Computed values

Sn6/Ti(0001), lowest-energy structure found, unreacted with the surface by r²SCAN+rVV10 (remark: this method missed its lab check; the slab's magnetism may be an artefact) => E$_{b}$ = [n E$_{adatom}$/slab − E$_{cluster}$/slab − (n − 1) E$_{slab}$]/n 0.11 eV, binding energy of one atom to the rest of the adsorbed cluster, relative to an isolated adatom (positive if bound) 0.09 eV, cohesive energy per atom of the adsorbed cluster, including its bonding to the surface, vs. free atoms (positive = bound) 4.42 eV, reaction energy for dissociation into adsorbed fragments of 4 and 2 atoms -0.04 eV, reaction energy for dissociation into adsorbed fragments of 3 and 3 atoms 0.04 eV
(100) AgCl surface, reaction Ag* + Cl* + HNMe2(g) → Ag vacancy + Ag(NMe2)(g) + HCl(g) at a top Ag atom (originally bonded to 4 Cl), cell area 1.81 nm² by RPBE//r²SCAN+rVV10 (remark: r2SCAN+rVV10 missed its lab check on which materials etch; the whole slab distorted, so it may not be the real surface) => overall energy of reaction per atom etched 2.54 eV